Within optB88-vdW on rev-vdW-DF2 geometries, an ordered monolayer of the carboxylic acid C12H25NO2 (R-COOH → RCOO* + ½ H2, R = 11-aminoundecyl) on (110) face of bare molybdenum (4.09 molecules per nm², 2 per cell) (remark: not checked against measurements; noisy by about 0.05 eV) is found to have a φ (uncoated substrate) of 4.85 eV.
An ordered monolayer of the carboxylic acid C9H18O2 (R-COOH → RCOO* + H*, R = octyl, H* on a surface anion) on uncoated RuO2(110) substrate (5.1 molecules per nm², 2 per cell) was studied in r²SCAN+rVV10 on rev-vdW-DF2 geometries (remark: not checked against measurements; r2SCAN+rVV10's magnetism here may be an artefact), where its φ (uncoated substrate) equals 5.61 eV.
An ordered monolayer of the alcohol C18H38O (R-OH → RO* + ½ H2, R = octadecyl) on (111) face of bare iridium (4.49 molecules per nm², 2 per cell) was studied in BEEF-vdW on rev-vdW-DF2 geometries (remark: not checked against measurements), where its φ (uncoated substrate) equals 5.72 eV.
Within r²SCAN+rVV10 on rev-vdW-DF2 geometries, an ordered monolayer of the phosphonic acid C6H6F9O3P (R-PO(OH)2 → RPO3H* + ½ H2, R = 1H,1H,2H,2H-perfluorohexyl) on bare Al(111) (2.9 molecules per nm², 1 per cell) (remark: not checked against measurements) is found to have a φ (uncoated substrate) of 4.14 eV.
An ordered monolayer of the amine C6H7N (R-NH2 → RNH2*, R = phenyl) on (100) face of bare copper (4.51 molecules per nm², 2 per cell) was studied in BEEF-vdW on rev-vdW-DF2 geometries (remark: not checked against measurements), where its φ (uncoated substrate) equals 4.73 eV.
An ordered monolayer of the phosphonic acid C4H11O3P (R-PO(OH)2 → RPO3* + H2, R = butyl) on uncoated RuAl(110) substrate (3.99 molecules per nm², 1 per cell) was studied in optB88-vdW on rev-vdW-DF2 geometries (remark: not checked against measurements; r2SCAN+rVV10's magnetism here may be an artefact; noisy by about 0.05 eV), where its φ (uncoated substrate) equals 4.92 eV.
An ordered monolayer of the carboxylic acid C7H5F9O2 (R-COOH → RCOO* + ½ H2, R = 1H,1H,2H,2H-perfluorohexyl) on bare W(110) (2.83 molecules per nm², 1 per cell) was studied in optB88-vdW on rev-vdW-DF2 geometries (remark: not checked against measurements; noisy by about 0.05 eV), where its φ (uncoated substrate) equals 5.08 eV.
An ordered monolayer of the carboxylic acid C5H10O2 (R-COOH → RCOO* + ½ H2, R = butyl) on (111) face of bare rhodium (4.6 molecules per nm², 2 per cell) was studied in optB88-vdW on rev-vdW-DF2 geometries (remark: not checked against measurements; noisy by about 0.05 eV), where its φ (uncoated substrate) equals 5.46 eV.